Simulation summary

HSE run on MgTa3B8 in P6/mmm, Ca substituting for Mg, 1 in 4 finished: electronic density of states near the Fermi level (within about 0.4 eV) = 0.198 states/eV per atom
HSE run on InNiO3 in Pnma, (001) facet, film thickness 10.2 Å (remark: doubtful) finished: E_vac − E_CBM = 6.11 eV
PET-MAD-S 1.6 (machine-learned potential) run on Pd3Au2SnAs2 in Cm (remark: doubtful: it relaxed to a cell whose proportions differ from the given one's by over 8%) finished: volume per atom = 18.1 Å³ per atom
r²SCAN run on Ca2GeP2 in Cmc21 finished: computed widest gap in the density of states around EF = 0.383 eV, computed occupied-unoccupied gap = 0.383 eV
rev-vdW-DF2 run on Ca2MgRh4As3 in P-4m2 finished: electronic density of states near the Fermi level (within about 0.4 eV) = 0.523 states/eV per atom
rVV10 run on Cu2Bi2O2SSe in P4mm finished: frequency of the lowest Γ-point optical mode (negative values denote imaginary frequencies) = 40.83 cm⁻¹
r²SCAN+SOC run on SrAg2InGa in Imm2, (010) surface, 4.5 Å film (remark: doubtful: it includes the strain energy of another functional's geometry) finished: surface energy σ = 0.81 J/m²
HSE run on TaRu2 in I41/amd, (101) surface, 7.6 Å film finished: electronic density of states near the Fermi level (within about 0.2 eV) = 0.662 states/eV per atom